[PET-OMat-S (machine-learned potential)] Ca2GaAl2 (C2/m, #12) (remark: without LO-TO splitting): highest zone-center phonon frequency = 286 cm⁻¹